Simulation summary

Q: What does B3LYP-D4/C-PCM with 12 explicit outer waters give for the neutral complex [Y(C$_{6}$H$_{4}$O$_{2}$)(OH)(H$_{2}$O)$_{5}$] in water (dodecahedral, singlet, ligand bound by 2 phenolic O; ligand, in any protonation state: catecholate)?
A: The mean bond length from Y to the ligand's phenolic O is 2.345 Å, the mean bond length from Y to hydroxide is 2.286 Å, the mean bond length from Y to water is 2.487 Å, the number of hydrogen bonds donated to the outer waters is 10 and the number of hydrogen bonds accepted from the outer waters is 8.